Calculated properties

r2SCAN+rVV10 predicts that Fm-3m Ir(100) on P63/mmc Co(10-10) has an interface separation energy of 5.22 J/m², a minimum interfacial distance of 2.33 Å and a ΔΦ (Ir relative to Co) of 0.889 eV. r2SCAN+rVV10 gives Sr(0001) on a TiTc(110) substrate, fit 4 an interface separation energy of 1.90 J/m², a minimum interfacial distance of 2.89 Å and a ΔΦ (Sr relative to TiTc) of -1.97 eV.